Computed values

the gas-phase ligand exchange NbBr5 + BCl3 → NbBr4Cl + BBrCl2; ωB97X-D3(BJ); entropy of the singlet transition state for step 2 of 2 relative to the separated reactants at 298 K and 1 bar -169.6 J/(mol K); ZPE contribution to ΔH‡ referenced to infinitely separated reactants (singlet channel, step 2 of 2) 0.3 kJ mol⁻¹
gas-phase reaction of Ru(CH<sub>2</sub>CHCH<sub>2</sub>)<sub>2</sub> with N<sub>2</sub>H<sub>4</sub> giving the oxidative-addition product Ru(CH<sub>2</sub>CHCH<sub>2</sub>)<sub>2</sub>(NH<sub>2</sub>)<sub>2</sub>; ωB97X-D3(BJ) (remark: spin-contaminated); entropy of the singlet transition state for step 2 of 2 relative to the separated reactants at 298 K and 1 bar -180.4 J/(mol K); ZPE contribution to ΔH‡ referenced to infinitely separated reactants (singlet channel, step 2 of 2) 0.9 kJ mol⁻¹
ligand-exchange pathway from RuCl2(CO)3 + Al(CH3)3 to Ru(CH3)Cl(CO)3 + Al(CH3)2Cl in the gas phase; ωB97X-D3(BJ) (ωB97X-V for some structures); entropy of the singlet transition state for step 2 of 2 relative to the separated reactants at 298 K and 1 bar -181.6 J/(mol K); ZPE contribution to ΔH‡ referenced to infinitely separated reactants (singlet channel, step 2 of 2) 6.6 kJ mol⁻¹
gas-phase ligand exchange Ir(hfac)(CO)2 + BH3 → IrH(CO)2 + BH2OC(CF3)(CHC(CF3)(O)), hfac: hexafluoroacetylacetonate; ωB97X-D3(BJ); entropy of the singlet transition state for step 1 of 2 relative to the separated reactants at 298 K and 1 bar -143.2 J/(mol K); ZPE contribution to ΔH‡ referenced to infinitely separated reactants (singlet channel, step 1 of 2) 9.3 kJ mol⁻¹
gas-phase exchange Mo(CH2CHCH2)Cp(CO)2 + TiCl<sub>4</sub> = MoCpCl(CO)2 + Ti(CH<sub>2</sub>CHCH<sub>2</sub>)Cl<sub>3</sub>; ωB97X-D3(BJ); entropy of the singlet transition state for step 1 of 2 relative to the separated reactants at 298 K and 1 bar -189.1 J/(mol K); ZPE contribution to ΔH‡ referenced to infinitely separated reactants (singlet channel, step 1 of 2) 1.4 kJ mol⁻¹
the gas-phase ligand exchange Ta(N(CH3)2)5 + SiH2Cl2 → Ta(N(CH3)2)4Cl + SiH2ClN(CH3)2; ωB97X-D3(BJ); entropy of the singlet transition state for step 2 of 2 relative to the separated reactants at 298 K and 1 bar -234.4 J/(mol K); ZPE contribution to ΔH‡ referenced to infinitely separated reactants (singlet channel, step 2 of 2) 17.4 kJ mol⁻¹
vapor-phase ligand metathesis of W(CH<sub>3</sub>)<sub>6</sub> with Zn(C<sub>2</sub>H<sub>5</sub>)<sub>2</sub> giving W(C<sub>2</sub>H<sub>5</sub>)(CH<sub>3</sub>)<sub>5</sub> and Zn(C<sub>2</sub>H<sub>5</sub>)(CH<sub>3</sub>); ωB97X-D3(BJ); entropy of the singlet transition state for step 1 of 2 relative to the separated reactants at 298 K and 1 bar -215.8 J/(mol K); ZPE contribution to ΔH‡ referenced to infinitely separated reactants (singlet channel, step 1 of 2) 8.6 kJ mol⁻¹
gas-phase reaction Hf(CH3O)(MeCp)2(CH3) + HOSiH2OSiH2OH → Hf(OSiH2OSiH2OH)(CH3O)(MeCp)(CH3) + MeCpH, path: direct proton transfer from the second OH; second reactant: a molecular model of a pair of neighbouring silanols; surface modeled: silica; MeCpH: 1-methylcyclopentadiene; ωB97X-D3(BJ); entropy of the singlet transition state for step 1 of 2 relative to the separated reactants at 298 K and 1 bar -213.9 J/(mol K); ZPE contribution to ΔH‡ referenced to infinitely separated reactants (singlet channel, step 1 of 2) -9.9 kJ mol⁻¹